Calculated properties

Within LDA, the Ag_Au defect (next to 5 Au and 6 Cu) in Au₆Cu₅ [Immm] (on 1 of 18 sublattice sites) (remark: doubtful: it includes the strain energy of another functional's geometry) is found to have a substitution energy of 0.04 eV.
The neutral Vac_Ge defect (next to 4 Ge) in ordered Ge₀.₆Si₀.₄ [I4₁/amd] (supercell of 30 atoms, under silicon-rich conditions) was studied in HSE06 (remark: doubtful: it includes the strain energy of another functional's geometry), where its defect formation energy equals 3.44 eV.
Rh3Co3Al2 [Pm] was studied in r2SCAN (remark: doubtful: the cell isn't fully relaxed), where its volume equals 12.7 Å³ per atom.
Within PBEsol, the (110) surface of MgZrPdAg [F-43m] (18.6 Å film) is found to have a density of states within about 0.2 eV of the Fermi level of 0.679 states/eV per atom.
Within HSE06, the neutral Vac_N defect (next to 1 Ge, 2 Si and 1 Sn) in SnGe₃Si₂N₈ [C2/m] (vs. pure elements, 28 atoms/cell) (remark: doubtful: it includes the strain energy of another functional's geometry) is found to have a defect formation energy of 2.70 eV.
Within LDA, the neutral Vac_Zr defect (8-fold site) in Ni₂Zr₃Ge₄ [C2/m] (vs. pure elements, 27 atoms/cell) (remark: doubtful: it includes the strain energy of another functional's geometry) is found to have a defect formation energy of 2.75 eV.
Sc₂Te [C2/m] was studied in r2SCAN, where its density of states within about 0.4 eV of the Fermi level equals 0.871 states/eV per atom.
Within r2SCAN, the Si_Cu defect in Cu₃AsS₄ [P4̄3m] (on 1 of 12 sublattice sites) is found to have a substitution energy of -0.41 eV.
Within HSE06, ZnGa2Se3Te [C2] is found to have a volume of 26.1 Å³ per atom.
A (100) film of Co3Ga (about 7 Å thick, with Al for the outermost Ga) was studied in r2SCAN, where its theoretical band gap equals 0.00 eV.
the (100) Li₂TlMnBr₆ surface [P1̄] (15.6 Å thick film) was studied in HSEsol (remark: doubtful: the cells may differ in a second way, such as a distortion that only some of them made, so their differences needn't come from the stated change), where its electron affinity equals 6.41 eV.
Within HSE06, the (010) Mg₂Cd₂S₃Se surface [Cm] (10.3 Å thick film) is found to have an electron affinity of 3.46 eV.
Within r2SCAN+SOC, the (101̄0) Nb₅Mo₄ surface [P3̄m1] (7.8 Å thick film) is found to have a density of states within about 0.2 eV of the Fermi level of 0.873 states/eV per atom.
Within r2SCAN, a neutral Sc-on-Co antisite in ScCo2 [Fd-3m] (24-atom cell) is found to have a density of states within about 0.4 eV of the Fermi level of 0.829 states/eV per atom, a spin polarisation near the Fermi level of -36.68 %, a net spin moment of the cell of 14.73 μB and a largest spin moment on one atom of 1.574 μB.
Within r2SCAN+D3(BJ), NbWCl₈ [C2] is found to have a density of 3.959 g/cm³, a mean distance to the nearest neighbour of 2.348 Å, a lattice constant a of 11.72 Å, a lattice constant b of 6.621 Å, a lattice constant c of 8.123 Å and a β of the conventional cell of 131.8 °.
The (100) surface of TiPd2Sn [I4/mmm] (4.3 Å film) was studied in PBEsol, where its surface energy equals 1.51 J/m².
The Sn_Co defect in Co₃Si [P6₃/mmc] (on 1 of 18 sublattice sites) was studied in LDA, where its density of states within about 0.4 eV of the Fermi level equals 1.331 states/eV per atom.
The (0001) surface of Sr2PtSn6 [P-3m1] (12.0 Å film) was studied in PET-MAD-S 1.6 (machine-learned potential) (remark: doubtful: the cells may differ in a second way, such as a distortion that only some of them made, so their differences needn't come from the stated change), where its surface energy equals 0.66 J/m².
Within DD-PBE0, Cs₂PdBi₂ [C2/c] is found to have a theoretical widest gap near the Fermi level of 1.198 eV and a theoretical gap between filled and empty levels of 1.198 eV.
Within PBEsol, the (001) surface of GdRu2B2 [Fddd] (7.3 Å film) is found to have a net moment of 1.41 μB per atom.
Within PET-OMat-S (machine-learned potential), Ba₂La₂SbAs [Cmcm] is found to have a transverse speed of sound in a polycrystal of 1.644 km/s and an elastic Debye temperature of 164.2 K.
The Se_N defect (site 6 of 6) in HfZr₄TiN₆ [P4mm] (on 1 of 24 sublattice sites) was studied in HSE06, where its substitution energy equals 4.70 eV.
the (010) BaCaCdPAs surface [Cmc2₁] (8.6 Å thick film) was studied in PET-MAD-S 1.6+D3(BJ) (machine-learned potential), where its surface energy equals 0.88 J/m².
Within r2SCAN, the Zn_Au defect (next to 1 Au, 4 Bi, 4 Cu and 1 Sn) in Au₂Cu₂SnBi [I4mm] (on 1 of 10 sublattice sites) is found to have a substitution energy of 0.21 eV.